Relaxed structures from a DFT study of an O vacancy near the interface of Al2O3 on As-terminated GaAs(001)

They can include metastable forms and reference structures, such as a clean host or a free molecule. Learned potentials proposed many of the starting structures, and made any amorphous part.

A periodic cell (Al56As56Ga48H4O77), relaxed in r2SCAN:
241
Lattice="11.3358 0 0 0 11.3358 0 -0.0883 -0.3394 31.3893" pbc="T T T"
As 9.627 3.47 0.053
As 3.635 3.526 0.273
As 1.12 6.528 0.273
As 7.54 7.313 0.311
As 0.874 0.406 0.382
H 0.055 5.473 0.521
As 10.328 10.026 0.56
As 4.859 10.156 0.738
As 6.568 0.59 0.922
Ga 8.582 5.287 1.405
Ga 11.167 2.525 1.632
Ga 2.709 5.275 1.698
Ga 5.384 2.681 1.758
Ga 0.043 8.072 1.817
Ga 5.9 8.184 1.883
Ga 2.761 11.024 1.888
Ga 8.581 10.944 2.087
As 7.078 3.977 3.006
As 4.242 6.743 3.053
As 9.846 6.683 3.124
As 1.322 3.855 3.16
As 4.13 1.17 3.286
As 9.944 1.166 3.301
As 1.449 9.489 3.252
As 7.15 9.541 3.457
Ga 5.657 5.333 4.502
Ga 8.418 2.579 4.583
Ga 11.277 5.301 4.566
Ga 2.875 8.078 4.622
Ga 0.012 10.974 4.638
Ga 2.72 2.548 4.688
Ga 8.557 8.046 4.721
Ga 5.611 11.044 4.667
As 7.059 1.125 6.029
As 9.861 3.932 6.035
As 4.235 3.955 6
As 1.402 6.689 6.004
As 7.036 6.686 6.049
As 4.221 9.567 6.04
As 1.382 1.06 6.083
As 9.952 9.545 6.057
Ga 5.63 2.53 7.438
Ga 5.653 8.16 7.447
Ga 8.492 10.992 7.419
Ga 11.276 2.486 7.45
Ga 2.818 5.325 7.457
Ga 8.461 5.311 7.485
Ga 0.03 8.126 7.455
Ga 2.815 10.981 7.484
As 7.082 9.579 8.845
As 4.244 1.092 8.861
As 9.884 1.061 8.869
As 1.386 3.895 8.854
As 7.045 3.902 8.891
As 9.908 6.737 8.863
As 4.226 6.76 8.867
As 1.409 9.545 8.888
Ga 2.811 2.496 10.284
Ga 8.466 2.473 10.288
Ga 11.302 5.3 10.286
Ga 5.645 5.356 10.283
Ga 2.829 8.156 10.321
Ga 8.493 8.157 10.276
Ga 5.687 11.022 10.265
Ga 11.302 10.957 10.277
As 1.398 1.037 11.659
As 7.091 1.069 11.739
As 4.234 3.946 11.685
As 9.854 3.901 11.701
As 1.392 6.708 11.7
As 7.089 6.738 11.708
As 4.283 9.606 11.672
As 9.874 9.564 11.72
Ga 11.263 2.418 13.038
Ga 5.693 2.572 13.089
Ga 2.808 5.316 13.148
Ga 11.275 8.094 13.098
Ga 5.712 8.215 13.088
Ga 2.87 11.016 13.088
Ga 8.451 5.303 13.187
Ga 8.494 10.979 13.197
As 1.354 3.784 14.426
As 1.405 9.55 14.391
As 4.254 1.213 14.462
As 4.287 6.828 14.488
As 9.923 1.072 14.579
As 9.874 6.71 14.587
As 7.05 9.575 14.636
As 7.028 3.907 14.667
Ga 11.213 5.078 15.872
Ga 2.801 8.214 15.879
Ga 0.105 10.975 15.894
Ga 5.637 11.163 15.895
Ga 2.789 2.518 15.982
Ga 5.477 5.333 16.021
Ga 8.535 2.479 16.073
Ga 8.553 8.216 16.084
As 1.892 6.119 16.983
As 3.697 10.214 17.143
As 10.427 9.242 17.187
As 1.857 0.629 17.38
As 3.672 4.385 17.426
As 7.085 0.999 17.513
As 10.133 3.634 17.489
As 7.053 6.706 17.494
H 6.055 2.102 17.772
H 1.411 6.372 18.396
Al 8.723 5.262 18.591
Al 10.109 9.967 19.411
Al 4.264 10.279 19.485
O 9.755 6.165 19.711
Al 6.388 7.408 19.712
O 5.071 8.746 20.011
O 5.333 0.308 20.074
O 8.199 4.365 20.145
O 8.44 10.159 20.066
O 2.735 2.006 20.246
O 2.22 7.52 20.246
O 10.876 8.449 20.155
O 2.615 10.327 20.209
Al 7.283 0.126 20.273
Al 1.475 0.572 20.347
O 5.48 3.267 20.413
Al 1.202 9.127 20.388
O 8.24 1.615 20.546
O 5.119 6.276 20.451
Al 4.448 1.807 20.567
O 0.261 1.961 20.579
O 0.353 4.64 20.623
Al 3.934 7.576 20.704
Al 7.25 3.091 20.804
O 2.834 4.704 20.817
Al 1.535 5.931 20.789
O 7.723 7.769 20.8
Al 1.535 3.272 20.934
Al 9.89 4.771 20.927
Al 9.569 7.449 20.959
Al 4.587 4.714 21.13
Al 9.988 1.629 21.244
Al 7.831 9.224 21.895
O 9.701 3.25 22.045
O 7.208 10.914 22.105
O 9.714 6.053 22.19
O 1.062 9.13 22.184
O 1.771 0.65 22.256
O 4.406 1.701 22.337
O 9.533 8.876 22.264
O 10.169 0.358 22.447
O 3.749 7.736 22.442
O 1.303 6.398 22.511
Al 10.87 10.054 22.489
O 7.012 2.917 22.584
O 4.848 4.538 22.848
O 1.463 3.454 22.888
Al 3.389 0.4 23.002
Al 2.055 7.943 23.014
O 4.142 10.256 22.983
O 6.659 8.525 23.191
Al 4.919 8.81 23.291
Al 5.449 2.615 23.438
Al 8.579 3.058 23.398
Al 1.327 1.8 23.559
Al 7.509 0.222 23.741
Al 1.299 5.073 23.697
Al 9.521 5.931 23.915
O 8.65 1.535 24.2
O 11.172 10.318 24.252
O 6.022 0.947 24.365
O 8.491 4.493 24.372
O 2.727 1.13 24.489
O 8.726 7.378 24.491
Al 10.031 0.406 24.599
O -0.042 1.785 24.621
Al 4.593 5.059 24.584
O 2.753 5.607 24.584
O 8.638 10.418 24.586
O 11.093 5.377 24.654
O 2.042 8.48 24.683
Al 6.724 7.658 24.84
O 4.942 3.321 24.943
O 6.279 5.924 25.026
O 4.907 8.224 24.955
Al 9.098 8.882 25.36
Al 0.771 9.502 25.442
Al 7.495 4.88 25.838
Al 3.476 9.008 25.822
Al 5.616 0.37 25.998
O 4.254 10.597 25.952
Al 2.857 0.549 26.178
O 7.55 8.524 26.284
O 10.713 8.733 26.321
Al -0.016 1.988 26.404
Al 2.726 6.035 26.375
O 1.917 10.345 26.41
O 10.289 0.522 26.524
O 4.142 5.04 26.485
Al 10.82 5.123 26.488
O 8.984 5.613 26.612
Al 4.723 3.386 26.722
O 4.458 1.519 26.836
O 1.709 1.87 26.823
O 6.991 0.07 26.937
O 10.615 3.469 26.966
O 6.549 3.824 26.963
O 1.134 5.617 26.968
O 3.155 7.683 26.976
Al 7.695 8.397 28.008
Al 11.1 8.675 28.139
Al 10.323 0.314 28.297
O 3.747 3.152 28.424
Al 8.828 5.651 28.391
O 7.413 6.727 28.496
Al 1.734 2.365 28.57
O 9.388 8.598 28.642
Al 6.936 0.14 28.654
Al 4.439 1.396 28.748
O 11.203 1.772 28.728
Al 6.81 3.568 28.737
O 10.546 5.516 28.67
O 1.036 7.62 28.7
O 0.189 10.337 28.672
Al 2.96 7.706 28.771
O 8.481 4.015 28.88
Al 1.045 5.739 28.911
O 5.135 -0.24 28.991
O 6.23 1.93 28.998
O 8.793 0.006 29.129
O 2.659 0.889 29.072
Al 10.541 3.536 29.078
O 1.062 3.897 29.149
O 2.909 5.897 29.083
O 7.087 9.532 29.239
O 4.841 7.784 29.294
O 5.659 4.854 29.398
O 2.947 9.428 29.38
Al 3.901 4.487 29.637
Al 1.752 10.742 29.56
Al 6.101 6.562 29.749
Al 4.769 9.544 29.738
Al 8.779 9.721 29.984
H 6.857 0.416 30.854

A periodic cell (Al56As56Ga48H4O77, charge +1, net moment 1 μB), relaxed in r2SCAN:
241
Lattice="11.3358 0 0 0 11.3358 0 -0.0883 -0.3394 31.3893" pbc="T T T"
As 9.615 3.442 0.063
As 3.624 3.497 0.275
As 1.121 6.508 0.277
As 7.538 7.297 0.311
As 0.871 0.395 0.384
H 0.055 5.455 0.528
As 10.335 10.01 0.564
As 4.855 10.14 0.736
As 6.567 0.572 0.912
Ga 8.581 5.273 1.4
Ga 11.165 2.511 1.635
Ga 5.383 2.662 1.749
Ga 2.708 5.257 1.694
Ga 0.044 8.054 1.814
Ga 5.896 8.168 1.876
Ga 2.758 11.01 1.884
Ga 8.579 10.929 2.078
As 7.071 3.965 2.992
As 4.238 6.729 3.041
As 9.841 6.67 3.115
As 1.319 3.841 3.154
As 1.444 9.476 3.244
As 4.126 1.156 3.276
As 9.938 1.15 3.293
As 7.144 9.528 3.446
Ga 5.651 5.319 4.485
Ga 11.271 5.288 4.549
Ga 8.411 2.569 4.559
Ga 2.872 8.063 4.604
Ga 0.005 10.96 4.625
Ga 5.604 11.03 4.647
Ga 2.714 2.533 4.674
Ga 8.55 8.034 4.706
As 7.05 1.116 6.001
As 4.227 3.945 5.982
As 9.851 3.921 6.013
As 1.395 6.678 5.981
As 7.027 6.675 6.031
As 9.94 9.535 6.043
As 4.214 9.556 6.019
As 1.373 1.048 6.066
Ga 5.625 2.518 7.405
Ga 11.264 2.478 7.421
Ga 2.808 5.316 7.429
Ga 0.024 8.113 7.424
Ga 5.643 8.152 7.419
Ga 8.476 10.99 7.388
Ga 8.453 5.3 7.456
Ga 2.806 10.969 7.456
As 4.237 1.083 8.828
As 9.865 1.058 8.838
As 1.372 3.889 8.826
As 9.901 6.727 8.83
As 4.213 6.754 8.838
As 7.063 9.582 8.817
As 7.037 3.89 8.86
As 1.399 9.534 8.858
Ga 2.806 2.488 10.234
Ga 5.633 5.344 10.233
Ga 8.489 8.163 10.216
Ga 11.282 10.949 10.224
Ga 5.661 11.014 10.24
Ga 8.455 2.47 10.258
Ga 11.29 5.293 10.252
Ga 2.815 8.147 10.288
As 1.384 1.025 11.595
As 4.215 3.945 11.64
As 7.081 6.749 11.633
As 7.074 1.064 11.707
As 9.847 3.896 11.679
As 1.376 6.703 11.67
As 4.249 9.602 11.659
As 9.866 9.556 11.678
Ga 11.285 2.406 12.982
Ga 5.667 2.569 13.032
Ga 5.7 8.189 13.024
Ga 2.792 5.309 13.106
Ga 8.439 5.345 13.109
Ga 11.269 8.1 13.058
Ga 2.799 11.002 13.054
Ga 8.482 10.968 13.139
As 4.175 1.223 14.385
As 1.345 3.78 14.396
As 4.271 6.827 14.439
As 1.361 9.529 14.421
As 9.954 1.036 14.508
As 6.986 3.987 14.558
As 9.89 6.707 14.554
As 7.054 9.529 14.575
Ga 5.509 11.077 15.713
Ga 8.624 2.648 15.799
Ga 11.235 5.085 15.85
Ga 2.821 8.2 15.857
Ga 0.06 10.929 15.944
Ga 2.763 2.516 15.965
Ga 5.447 5.362 15.995
Ga 8.566 8.147 16.057
As 7.197 1.015 16.977
As 1.911 6.112 16.97
As 3.704 10.2 17.165
As 1.845 0.618 17.387
As 10.099 3.632 17.415
As 3.672 4.375 17.409
As 6.99 6.736 17.483
As 10.302 9.301 17.451
Al 8.416 10.533 18.042
H 6.466 1.715 18.104
H 1.454 6.395 18.383
Al 8.606 5.199 18.514
O 7.531 10.157 19.451
Al 4.277 10.261 19.528
O 9.572 6.131 19.623
Al 6.455 7.516 19.747
O 8.179 4.22 20.036
O 5.27 0.36 20.133
O 5.109 8.774 20.111
O 2.726 2.114 20.244
O 2.456 7.585 20.206
O 2.619 10.408 20.193
Al 1.58 0.657 20.361
O 5.443 3.286 20.417
O 0.089 7.629 20.392
Al 1.302 9.008 20.38
O 8.105 1.47 20.52
O 0.257 1.945 20.483
O 5.242 6.277 20.513
Al 7.044 0.018 20.554
Al 4.404 1.862 20.602
O 0.281 4.691 20.58
Al 1.278 6.212 20.704
Al 7.206 3.026 20.783
Al 9.82 4.741 20.844
O 2.762 4.839 20.802
Al 4.052 7.539 20.808
Al 1.514 3.411 20.892
Al 9.697 7.403 20.872
O 7.795 7.802 20.851
Al 9.97 1.607 21.134
Al 4.521 4.75 21.122
O 9.646 3.187 21.959
O 9.654 5.986 22.131
O 9.665 8.869 22.075
O 10.207 0.268 22.188
O 1.792 0.664 22.236
Al 7.896 8.957 22.194
O 1.176 9.197 22.188
O 7.319 10.689 22.191
O 4.396 1.688 22.359
O 1.303 6.432 22.533
O 3.793 7.695 22.54
Al 10.954 10.053 22.45
O 7.006 2.865 22.571
O 4.815 4.489 22.849
O 1.437 3.452 22.851
Al 3.392 0.371 23.014
Al 2.075 7.936 23.034
O 4.224 10.26 22.967
O 6.639 8.403 23.343
Al 5.432 2.644 23.418
Al 8.589 2.996 23.363
Al 4.904 8.793 23.386
Al 1.324 1.806 23.54
Al 1.314 5.077 23.649
Al 7.54 0.141 23.801
Al 9.54 5.878 23.858
O 8.713 1.443 24.128
O 11.189 10.338 24.225
O 6.056 0.896 24.363
O 8.501 4.43 24.355
O 8.845 7.371 24.427
O 2.71 1.105 24.486
O -0.037 1.742 24.624
Al 4.561 5.015 24.597
O 11.099 5.322 24.613
O 2.746 5.575 24.596
O 8.674 10.33 24.615
Al 10.048 0.356 24.713
O 2.041 8.483 24.7
O 4.948 3.286 24.953
Al 6.611 7.607 24.988
O 6.274 5.869 25.06
O 4.871 8.217 25.058
Al 9.117 8.79 25.407
Al 0.764 9.501 25.436
Al 7.515 4.818 25.835
Al 3.42 9.011 25.892
O 4.236 10.588 25.94
Al 5.611 0.346 25.997
Al 2.855 0.541 26.179
O 7.571 8.424 26.316
O 10.726 8.732 26.335
Al 0.001 1.976 26.418
Al 10.822 5.082 26.429
Al 2.707 6.004 26.391
O 1.912 10.328 26.425
O 4.128 5.006 26.493
O 10.299 0.5 26.55
O 8.994 5.583 26.605
Al 4.726 3.359 26.734
O 4.463 1.495 26.836
O 1.72 1.856 26.83
O 6.994 0.014 26.921
O 10.611 3.448 26.942
O 6.554 3.781 26.965
O 1.103 5.602 26.971
O 3.12 7.653 27.003
Al 7.708 8.341 28.053
Al 11.108 8.654 28.161
Al 10.331 0.296 28.331
O 3.745 3.116 28.429
Al 8.836 5.597 28.392
O 7.419 6.672 28.512
Al 6.936 0.095 28.645
Al 1.749 2.346 28.582
O 11.207 1.761 28.724
Al 6.812 3.524 28.743
O 10.534 5.471 28.736
O 1.027 7.589 28.725
O 9.396 8.572 28.655
O 0.195 10.318 28.686
Al 4.442 1.357 28.751
Al 2.949 7.667 28.797
O 8.484 3.959 28.87
Al 1.027 5.71 28.922
O 5.134 -0.285 28.97
O 6.231 1.884 28.99
O 8.791 -0.022 29.13
O 2.664 0.857 29.074
Al 10.544 3.52 29.118
O 2.9 5.858 29.081
O 1.068 3.87 29.158
O 7.091 9.5 29.247
O 4.841 7.745 29.3
O 5.657 4.809 29.401
O 2.945 9.395 29.389
Al 3.894 4.453 29.643
Al 1.759 10.716 29.577
Al 4.768 9.508 29.742
Al 6.097 6.516 29.762
Al 8.781 9.698 30.001
H 6.848 0.399 30.842

A periodic cell (Al56As56Ga48H4O77, charge +2), relaxed in r2SCAN:
241
Lattice="11.3358 0 0 0 11.3358 0 -0.0883 -0.3394 31.3893" pbc="T T T"
As 9.62 3.458 0.056
As 3.624 3.499 0.273
As 1.118 6.514 0.267
As 7.546 7.322 0.307
As 0.87 0.406 0.387
H 0.055 5.46 0.522
As 10.343 10.015 0.571
As 4.854 10.151 0.739
As 6.568 0.579 0.914
Ga 8.588 5.292 1.402
Ga 11.166 2.528 1.638
Ga 2.709 5.267 1.689
Ga 5.386 2.67 1.753
Ga 0.051 8.063 1.815
Ga 5.899 8.184 1.881
Ga 2.76 11.022 1.891
Ga 8.582 10.938 2.083
As 7.074 3.981 2.989
As 4.24 6.739 3.038
As 9.847 6.683 3.119
As 1.322 3.856 3.155
As 1.446 9.486 3.248
As 4.128 1.169 3.281
As 9.94 1.164 3.293
As 7.147 9.541 3.451
Ga 5.653 5.333 4.486
Ga 8.413 2.584 4.561
Ga 11.275 5.301 4.554
Ga 2.876 8.075 4.606
Ga 0.007 10.974 4.627
Ga 2.717 2.548 4.679
Ga 8.554 8.047 4.712
Ga 5.607 11.043 4.653
As 7.052 1.132 6.005
As 9.853 3.935 6.017
As 4.23 3.96 5.988
As 1.398 6.693 5.986
As 7.029 6.688 6.034
As 4.215 9.569 6.024
As 9.943 9.55 6.049
As 1.374 1.063 6.07
Ga 5.627 2.533 7.41
Ga 11.265 2.493 7.426
Ga 2.81 5.332 7.434
Ga 0.027 8.129 7.429
Ga 5.645 8.165 7.423
Ga 8.477 11.006 7.393
Ga 8.454 5.314 7.459
Ga 2.807 10.983 7.458
As 4.237 1.097 8.834
As 9.865 1.075 8.847
As 1.373 3.905 8.833
As 9.901 6.742 8.836
As 4.216 6.769 8.847
As 7.062 9.598 8.824
As 7.039 3.905 8.869
As 1.402 9.55 8.867
Ga 2.805 2.503 10.237
Ga 5.635 5.359 10.241
Ga 8.487 8.178 10.219
Ga 5.661 11.029 10.245
Ga 11.282 10.963 10.227
Ga 8.456 2.487 10.268
Ga 11.29 5.311 10.256
Ga 2.821 8.165 10.296
As 1.383 1.04 11.601
As 4.215 3.958 11.649
As 7.081 6.767 11.647
As 7.072 1.078 11.719
As 9.848 3.916 11.693
As 1.375 6.724 11.678
As 4.256 9.619 11.678
As 9.862 9.572 11.685
Ga 11.286 2.421 12.985
Ga 5.665 2.583 13.04
Ga 5.707 8.206 13.044
Ga 2.791 5.328 13.105
Ga 8.439 5.365 13.12
Ga 11.266 8.121 13.062
Ga 2.796 11.019 13.059
Ga 8.479 10.981 13.146
As 4.171 1.235 14.401
As 1.35 3.795 14.399
As 1.349 9.555 14.434
As 9.945 1.056 14.515
As 4.263 6.846 14.451
As 6.983 4.004 14.567
As 9.901 6.725 14.574
As 7.069 9.545 14.613
Ga 5.508 11.095 15.73
Ga 8.616 2.662 15.806
Ga 11.241 5.089 15.853
Ga 2.798 8.212 15.858
Ga 0.054 10.967 15.95
Ga 2.775 2.552 15.97
Ga 5.441 5.375 15.992
Ga 8.586 8.144 16.093
As 7.183 1.039 16.997
As 1.907 6.117 16.984
As 3.673 10.222 17.165
As 1.832 0.663 17.401
As 10.103 3.633 17.419
As 3.678 4.396 17.428
As 6.995 6.739 17.489
As 10.325 9.364 17.506
Al 8.368 10.522 18.031
H 6.449 1.729 18.131
H 1.419 6.373 18.394
Al 8.606 5.19 18.511
O 7.429 10.087 19.399
Al 4.179 10.247 19.517
O 9.581 6.107 19.631
Al 6.456 7.575 19.719
O 8.196 4.186 20.025
O 5.045 8.78 20.117
O 2.387 10.383 20.105
O 5.205 0.31 20.156
O 2.482 7.521 20.2
O 2.777 2.156 20.255
Al 1.623 0.765 20.359
O 0.304 1.997 20.429
O 5.469 3.277 20.41
O 0.082 7.63 20.37
Al 1.354 8.877 20.374
Al 7.01 -0.047 20.533
O 8.079 1.412 20.481
O 5.274 6.274 20.518
Al 4.44 1.86 20.616
O 0.293 4.687 20.583
Al 1.293 6.173 20.71
Al 7.225 2.988 20.761
Al 9.829 4.7 20.829
O 2.78 4.849 20.828
Al 4.071 7.497 20.829
O 7.793 7.787 20.849
Al 1.536 3.431 20.914
Al 9.682 7.352 20.89
Al 9.989 1.561 20.989
Al 4.553 4.742 21.114
O 10.383 0.021 21.63
O 9.675 3.105 21.898
O 9.648 5.925 22.139
O 1.146 9.187 22.135
O 1.82 0.705 22.225
O 9.656 8.763 22.15
Al 7.887 8.893 22.221
O 7.345 10.634 22.172
O 4.432 1.691 22.371
O 1.279 6.436 22.534
O 3.77 7.695 22.544
Al 10.911 9.967 22.475
O 7.034 2.84 22.551
O 4.838 4.479 22.844
O 1.428 3.46 22.87
O 4.194 10.258 22.916
Al 3.412 0.397 23.033
Al 2.056 7.935 23.037
Al 8.629 2.947 23.315
Al 5.459 2.678 23.403
O 6.61 8.389 23.354
Al 4.878 8.802 23.39
Al 1.326 1.814 23.572
Al 1.302 5.087 23.675
Al 7.547 0.083 23.782
Al 9.529 5.839 23.876
O 8.809 1.331 23.95
O 11.173 10.39 24.192
O 8.51 4.358 24.347
O 6.104 0.87 24.375
O 8.816 7.336 24.427
O 2.716 1.115 24.495
Al 4.561 5.006 24.599
O 11.093 5.323 24.637
O 2.753 5.591 24.589
O 8.676 10.298 24.646
O -0.037 1.716 24.663
O 2.014 8.518 24.679
Al 10.03 0.335 24.834
O 4.963 3.275 24.95
O 6.27 5.845 25.044
Al 6.576 7.586 25
O 4.842 8.214 25.055
Al 9.089 8.74 25.429
Al 0.746 9.532 25.426
Al 7.51 4.785 25.822
Al 3.401 9.025 25.897
O 4.24 10.593 25.924
Al 5.631 0.338 26.012
Al 2.869 0.555 26.195
O 7.54 8.403 26.321
O 10.716 8.746 26.317
Al 2.719 6.001 26.399
O 1.906 10.346 26.409
Al 0.01 1.973 26.478
O 4.133 4.996 26.482
Al 10.818 5.09 26.477
O 10.286 0.496 26.604
O 8.969 5.573 26.581
Al 4.733 3.35 26.738
O 4.475 1.49 26.841
O 1.738 1.87 26.84
O 7.013 0.01 26.941
O 10.591 3.444 26.951
O 6.555 3.765 26.968
O 1.122 5.589 26.964
O 3.112 7.66 26.995
Al 7.689 8.345 28.062
Al 11.103 8.657 28.165
Al 10.332 0.288 28.394
O 3.742 3.117 28.432
Al 8.82 5.601 28.371
O 7.41 6.673 28.51
Al 1.779 2.363 28.598
O 9.385 8.578 28.643
Al 6.94 0.094 28.668
O 11.219 1.763 28.71
O 10.536 5.491 28.651
O 1.028 7.591 28.712
O 0.204 10.313 28.693
Al 4.448 1.357 28.768
Al 6.815 3.524 28.754
Al 2.953 7.672 28.796
O 8.487 3.967 28.866
Al 1.033 5.717 28.92
O 5.136 -0.287 28.967
O 6.233 1.885 29
O 2.671 0.857 29.076
Al 10.54 3.52 29.106
O 2.907 5.86 29.067
O 8.787 -0.034 29.17
O 1.058 3.879 29.153
O 4.84 7.745 29.295
O 7.077 9.496 29.258
O 5.66 4.811 29.401
O 2.949 9.397 29.386
Al 3.899 4.458 29.65
Al 1.767 10.717 29.595
Al 4.775 9.507 29.748
Al 6.097 6.519 29.769
Al 8.763 9.671 30.031
H 6.846 0.408 30.844

A periodic cell (Al56As56Ga48H4O77), relaxed in r2SCAN:
241
Lattice="11.3358 0 0 0 11.3358 0 -0.0883 -0.3394 31.3893" pbc="T T T"
As 9.615 3.44 0.064
As 3.627 3.498 0.278
As 1.118 6.506 0.281
As 7.538 7.284 0.32
As 0.873 0.393 0.382
H 0.051 5.454 0.533
As 10.331 10.012 0.557
As 4.858 10.138 0.74
As 6.568 0.573 0.914
Ga 8.575 5.262 1.397
Ga 11.164 2.503 1.627
Ga 5.381 2.66 1.748
Ga 2.706 5.254 1.693
Ga 0.038 8.053 1.81
Ga 5.898 8.161 1.874
Ga 2.758 11.007 1.879
Ga 8.577 10.927 2.074
As 7.071 3.958 2.995
As 4.237 6.725 3.041
As 9.838 6.665 3.113
As 1.317 3.835 3.151
As 1.443 9.472 3.24
As 9.938 1.145 3.291
As 4.125 1.152 3.275
As 7.145 9.524 3.443
Ga 5.65 5.314 4.482
Ga 11.271 5.284 4.543
Ga 8.412 2.562 4.558
Ga 2.87 8.059 4.6
Ga 0.005 10.955 4.62
Ga 5.605 11.025 4.643
Ga 2.714 2.529 4.669
Ga 8.55 8.028 4.702
As 7.051 1.109 5.997
As 4.227 3.939 5.978
As 9.853 3.916 6.008
As 1.395 6.672 5.976
As 7.028 6.67 6.026
As 9.942 9.528 6.037
As 4.215 9.55 6.014
As 1.374 1.042 6.06
Ga 5.626 2.512 7.4
Ga 11.267 2.472 7.415
Ga 2.809 5.31 7.424
Ga 0.025 8.108 7.418
Ga 5.645 8.146 7.414
Ga 8.478 10.982 7.383
Ga 8.454 5.295 7.451
Ga 2.808 10.963 7.451
As 9.87 1.05 8.829
As 4.239 1.077 8.821
As 1.376 3.88 8.818
As 4.215 6.747 8.83
As 9.904 6.72 8.823
As 1.4 9.528 8.85
As 7.066 9.575 8.81
As 7.038 3.883 8.851
Ga 2.809 2.481 10.231
Ga 8.459 2.462 10.247
Ga 5.635 5.337 10.228
Ga 11.293 5.284 10.245
Ga 8.492 8.157 10.212
Ga 11.287 10.943 10.221
Ga 5.664 11.007 10.234
Ga 2.816 8.139 10.28
As 1.389 1.018 11.589
As 4.219 3.938 11.633
As 7.085 6.74 11.623
As 4.251 9.593 11.644
As 7.081 1.057 11.693
As 9.849 3.887 11.664
As 1.381 6.692 11.658
As 9.871 9.549 11.67
Ga 11.286 2.402 12.974
Ga 5.677 2.562 13.024
Ga 11.274 8.086 13.05
Ga 5.701 8.183 13.012
Ga 2.797 5.303 13.103
Ga 8.444 5.333 13.101
Ga 2.807 10.992 13.05
Ga 8.486 10.963 13.133
As 4.192 1.214 14.37
As 1.346 3.776 14.384
As 4.28 6.819 14.427
As 1.37 9.512 14.401
As 9.959 1.031 14.496
As 9.889 6.696 14.538
As 6.99 3.98 14.551
As 7.052 9.523 14.554
Ga 5.518 11.067 15.711
Ga 8.631 2.642 15.798
Ga 11.237 5.084 15.847
Ga 2.756 2.49 15.944
Ga 2.836 8.198 15.851
Ga 0.076 10.918 15.924
Ga 5.455 5.359 15.998
Ga 8.56 8.146 16.037
As 7.216 1.001 16.973
As 1.918 6.111 16.954
As 3.713 10.194 17.156
As 1.851 0.606 17.358
As 10.1 3.638 17.412
As 3.667 4.359 17.384
As 10.293 9.277 17.404
As 6.99 6.737 17.483
H 6.479 1.709 18.091
Al 8.46 10.546 18.069
H 1.484 6.417 18.366
Al 8.603 5.202 18.528
O 7.572 10.192 19.474
Al 4.296 10.26 19.535
O 9.554 6.143 19.638
Al 6.457 7.498 19.77
O 8.159 4.224 20.04
O 5.278 0.372 20.118
O 5.129 8.766 20.105
O 2.447 7.59 20.209
O 2.69 10.4 20.237
O 2.651 2.04 20.262
O 5.406 3.268 20.418
O 0.091 7.631 20.401
Al 1.276 9.072 20.442
Al 1.444 0.519 20.468
O 5.228 6.269 20.506
Al 7.036 0.041 20.568
O 8.104 1.486 20.564
Al 4.342 1.841 20.595
O 0.209 1.943 20.582
O 0.264 4.689 20.587
Al 1.269 6.22 20.705
Al 7.178 3.035 20.794
O 2.745 4.808 20.77
Al 4.042 7.548 20.803
Al 1.486 3.378 20.885
Al 9.806 4.758 20.867
Al 9.707 7.438 20.879
O 7.796 7.823 20.859
Al 4.493 4.742 21.115
Al 9.941 1.616 21.244
O 9.605 3.227 22.002
O 9.681 8.935 22.04
O 9.651 6.017 22.142
Al 7.918 9.004 22.193
O 7.297 10.722 22.204
O 1.776 0.629 22.313
O 1.242 9.132 22.258
Al 11.049 10.134 22.305
O 4.372 1.675 22.356
O 10.135 0.369 22.46
O 1.322 6.4 22.534
O 6.968 2.893 22.581
O 3.83 7.663 22.55
O 4.783 4.493 22.849
O 1.466 3.456 22.858
Al 3.396 0.349 23.036
O 4.235 10.246 23.02
Al 2.113 7.881 23.07
O 6.662 8.411 23.334
Al 5.394 2.647 23.415
Al 8.538 3.028 23.393
Al 4.926 8.775 23.392
Al 1.367 1.828 23.559
Al 1.316 5.064 23.651
Al 7.518 0.174 23.823
Al 9.537 5.898 23.863
O 8.643 1.507 24.209
O 11.217 10.313 24.17
O 6.012 0.901 24.365
O 8.487 4.468 24.368
O 8.828 7.382 24.442
Al 10.077 0.377 24.475
O 2.747 1.125 24.512
O -0.031 1.79 24.582
Al 4.562 5.031 24.597
O 11.095 5.322 24.618
O 2.743 5.584 24.604
O 8.666 10.346 24.567
O 2.07 8.439 24.739
O 4.946 3.303 24.957
Al 6.664 7.617 24.976
O 6.274 5.884 25.069
O 4.905 8.22 25.071
Al 9.141 8.838 25.376
Al 0.776 9.503 25.392
Al 7.507 4.835 25.847
Al 3.439 8.997 25.896
Al 5.594 0.349 25.998
O 4.231 10.582 25.987
Al 2.843 0.532 26.193
O 7.6 8.455 26.314
O 10.739 8.735 26.315
Al -0.023 1.969 26.357
Al 10.821 5.076 26.424
Al 2.703 6.015 26.389
O 1.9 10.325 26.417
O 10.313 0.496 26.49
O 4.121 5.015 26.503
O 8.999 5.582 26.62
Al 4.719 3.367 26.734
O 4.456 1.502 26.843
O 1.693 1.851 26.824
O 6.98 0.021 26.917
O 10.62 3.441 26.956
O 6.549 3.794 26.973
O 1.1 5.604 26.976
O 3.14 7.649 27.023
Al 7.728 8.353 28.043
Al 11.124 8.66 28.126
Al 10.334 0.3 28.26
O 3.758 3.122 28.434
Al 8.839 5.602 28.402
O 7.426 6.686 28.517
Al 6.939 0.101 28.636
Al 1.706 2.329 28.571
O 9.417 8.574 28.648
Al 4.44 1.365 28.745
Al 6.808 3.529 28.744
O 1.028 7.59 28.725
O 0.191 10.322 28.674
O 11.194 1.75 28.753
O 10.534 5.467 28.757
Al 2.946 7.667 28.806
O 8.48 3.965 28.879
Al 1.025 5.707 28.918
O 5.136 -0.278 28.986
O 6.234 1.887 28.997
O 8.803 -0.005 29.097
O 2.656 0.861 29.065
Al 10.54 3.512 29.099
O 2.896 5.861 29.104
O 1.066 3.865 29.159
O 7.116 9.51 29.244
O 4.841 7.754 29.318
O 5.659 4.82 29.411
O 2.937 9.398 29.398
Al 3.896 4.455 29.641
Al 1.747 10.72 29.561
Al 4.755 9.516 29.745
Al 6.102 6.527 29.761
Al 8.814 9.727 29.963
H 6.853 0.398 30.847
